{"compound": "Ba2LaTaO6", "space_group": "C2/m", "system": "+1% uniaxial strain along [100], other dimensions held", "method": "r²SCAN", "E_strain [meV atom⁻¹]": 0.876, "uniaxial stress σ (positive in tension) [GPa]": 2.097}
{"compound": "La2CuO4", "space_group": "Cmce", "system": "+2% biaxial strain in the (001) plane", "method": "PET-OMAD-S (machine-learned potential)", "remark": "doubtful: it relaxed to a cell whose proportions differ from the given one's by over 8%", "E_strain [meV atom⁻¹]": 6.130, "⟨σ∥⟩ (tension positive) [GPa]": 2.922}
{"compound": "lead mercury telluride (Pb4HgTe5)", "space_group": "I4/mmm", "system": "biaxially strained by -1% in the (001) plane", "method": "GGA-PBEsol", "E_strain [meV atom⁻¹]": 2.491, "⟨σ∥⟩ (tension positive) [GPa]": -1.163}
{"compound": "Sn2PtS3Se3", "space_group": "P3m1", "system": "+1% strain applied along the [1-100] axis", "method": "rev-vdW-DF2", "E_strain [meV atom⁻¹]": 0.742, "uniaxial stress σ (positive in tension) [GPa]": 1.017}
{"compound": "Cd2InSbO6", "space_group": "R3", "system": "+1.5% strain applied along the [0001] axis", "method": "MACE-MPA-0 (machine-learned potential)", "E_strain [meV atom⁻¹]": 1.152, "uniaxial stress σ (positive in tension) [GPa]": 1.903}
{"compound": "Sn2H2Cl4", "space_group": "P21/c", "system": "-1% biaxial strain in the (001) plane", "method": "rVV10", "E_strain [meV atom⁻¹]": 0.240, "⟨σ∥⟩ (tension positive) [GPa]": -0.155}
{"compound": "C10H10Br4N2Pt", "space_group": "C2/m", "system": "+4.5% shear strain between [001] and [010]", "method": "rVV10", "E_strain [meV atom⁻¹]": 0.023, "τ [GPa]": 0.022}
{"compound": "Ca2Ga2O5", "space_group": "Ima2", "system": "+2% biaxial strain in the (001) plane", "method": "GGA-PBEsol", "E_strain [meV atom⁻¹]": 7.706, "⟨σ∥⟩ (tension positive) [GPa]": 5.225}
{"compound": "D019 Fe3Ge", "system": "biaxially strained by -2.4% in the (0001) plane", "method": "SevenNet-0 (machine-learned potential)", "E_strain [meV atom⁻¹]": 13.05, "⟨σ∥⟩ (tension positive) [GPa]": -7.962}
{"compound": "NaSrRhF6", "space_group": "P312", "system": "+0.8% biaxial strain in the (0001) plane", "method": "GGA-PBEsol", "E_strain [meV atom⁻¹]": 0.346, "⟨σ∥⟩ (tension positive) [GPa]": 0.472}
{"compound": "ordered K0.5Na0.5Sr0.5Ca0.5I3", "space_group": "R3", "system": "+1% strain applied along the [11-20] axis", "method": "GGA-PBEsol", "E_strain [meV atom⁻¹]": 0.144, "uniaxial stress σ (positive in tension) [GPa]": 0.120}
{"compound": "ordered Si0.25Ge0.75", "space_group": "P3m1", "system": "biaxially strained by +3% in the (0001) plane", "method": "PET-MAD-S 1.6 (machine-learned potential)", "E_strain [meV atom⁻¹]": 18.73, "⟨σ∥⟩ (tension positive) [GPa]": 4.270}
{"compound": "hafnium iron platinum antimonide (Hf2FePtSb2)", "space_group": "I-42d", "system": "biaxially strained by +1.2% in the (001) plane", "method": "MACE-MPA-0 (machine-learned potential)", "E_strain [meV atom⁻¹]": 3.619, "⟨σ∥⟩ (tension positive) [GPa]": 2.360}
{"compound": "spinel TiS2", "system": "biaxially strained by +2% in the (110) plane", "method": "PET-OMAD-S+D3(BJ) (machine-learned potential)", "E_strain [meV atom⁻¹]": 4.892, "⟨σ∥⟩ (tension positive) [GPa]": 2.199}
{"compound": "magnesium zinc oxide (Mg4Zn3O7)", "space_group": "R-3m", "system": "biaxially strained by -1% in the (0001) plane", "method": "MACE-MPA-0+D3(BJ) (machine-learned potential)", "E_strain [meV atom⁻¹]": 2.158, "⟨σ∥⟩ (tension positive) [GPa]": -3.642}
{"compound": "BC2V6", "space_group": "R-3", "system": "+1% biaxial strain in the (0001) plane", "method": "SevenNet-0 (machine-learned potential)", "E_strain [meV atom⁻¹]": 1.496, "⟨σ∥⟩ (tension positive) [GPa]": 2.151}
{"compound": "C3H5N9", "space_group": "P-1", "system": "+2% biaxial strain in the (001) plane, other dimensions held", "method": "PET-OMat-S+D3(BJ) (machine-learned potential)", "E_strain [meV atom⁻¹]": 1.494, "⟨σ∥⟩ (tension positive) [GPa]": 1.017}
{"compound": "IrRu5 intermetallic", "space_group": "Cmmm", "system": "biaxially strained by -2% in the (001) plane", "method": "PET-OMAD-S (machine-learned potential)", "E_strain [meV atom⁻¹]": 22.12, "⟨σ∥⟩ (tension positive) [GPa]": -13.60}
{"compound": "Y3CuSe6", "space_group": "P-1", "system": "+3% uniaxial strain along [001]", "method": "PET-MAD-S 1.6 (machine-learned potential)", "E_strain [meV atom⁻¹]": 3.867, "uniaxial stress σ (positive in tension) [GPa]": 1.637}
{"compound": "InSbSSe2", "space_group": "P3m1", "system": "-0.5% uniaxial strain along [11-20]", "method": "PET-OMAD-S+D3(BJ) (machine-learned potential)", "E_strain [meV atom⁻¹]": 0.130, "uniaxial stress σ (positive in tension) [GPa]": -0.374}
{"compound": "FePt2Ni intermetallic", "space_group": "P4/mmm", "system": "-1% strain applied along the [100] axis", "method": "MACE-MPA-0 (machine-learned potential)", "E_strain [meV atom⁻¹]": 0.778, "uniaxial stress σ (positive in tension) [GPa]": -1.806}
{"compound": "FeCo3Pd intermetallic", "space_group": "P-1", "system": "+0.5% strain applied along the [010] axis", "method": "MACE-MPA-0 (machine-learned potential)", "E_strain [meV atom⁻¹]": 0.173, "uniaxial stress σ (positive in tension) [GPa]": 0.912}
{"compound": "orthorhombic perovskite SrZrO3", "space_group": "Pnma", "system": "+2.4% strain applied along the [100] axis", "method": "rigid-ion Morse (force field)", "E_strain [meV atom⁻¹]": 5.072, "uniaxial stress σ (positive in tension) [GPa]": 4.879}
{"compound": "ordered Ti0.5Zr0.5O2", "space_group": "C2/m", "system": "-1.5% strain applied along the [001] axis", "method": "rigid-ion Morse (force field)", "E_strain [meV atom⁻¹]": 1.851, "uniaxial stress σ (positive in tension) [GPa]": -2.950}
{"compound": "Sn4Ge2Se3Te3", "space_group": "P2/m", "system": "biaxially strained by +0.5% in the (001) plane", "method": "PET-MAD-S 1.6 (machine-learned potential)", "E_strain [meV atom⁻¹]": 0.309, "⟨σ∥⟩ (tension positive) [GPa]": 0.342}
{"compound": "PtI2Br", "space_group": "C2/c", "system": "-2% biaxial strain in the (001) plane", "method": "GGA-PBEsol", "remark": "doubtful: it relaxed to a cell whose proportions differ from the given one's by over 8%", "E_strain [meV atom⁻¹]": 2.662, "⟨σ∥⟩ (tension positive) [GPa]": -0.683}
{"compound": "Ti4FeAu3 intermetallic", "space_group": "P4/mmm", "system": "biaxially strained by -1.5% in the (110) plane", "method": "EAM (force field)", "E_strain [meV atom⁻¹]": 2.465, "⟨σ∥⟩ (tension positive) [GPa]": -1.611}
{"compound": "niobium phosphide (NbP2)", "space_group": "C2/m", "system": "biaxially strained by +1% in the (001) plane", "method": "PET-MAD-S 1.6+D3(BJ) (machine-learned potential)", "E_strain [meV atom⁻¹]": 2.486, "⟨σ∥⟩ (tension positive) [GPa]": 2.512}
{"compound": "ordered In0.75Ga0.25Sb", "space_group": "I-42m", "system": "-1% strain applied along the [110] axis", "method": "GGA-PBEsol", "E_strain [meV atom⁻¹]": 0.595, "uniaxial stress σ (positive in tension) [GPa]": -0.590}
{"compound": "PtAlIn intermetallic", "space_group": "P4/nmm", "system": "+2.25% strain applied along the [100] axis", "method": "GGA-PBEsol", "remark": "doubtful", "E_strain [meV atom⁻¹]": 3.245}
{"compound": "ordered Si0.5Sn0.5", "space_group": "P4_122", "system": "+1.8% [100]/[001] shear strain", "method": "PET-OMAD-S (machine-learned potential)", "E_strain [meV atom⁻¹]": 0.933, "τ [GPa]": 0.608}
{"compound": "Rb3KCu2Sb2", "space_group": "Pm", "system": "-2.4% uniaxial strain along [100]", "method": "PET-OMAD-S (machine-learned potential)", "E_strain [meV atom⁻¹]": 0.700, "uniaxial stress σ (positive in tension) [GPa]": -0.237}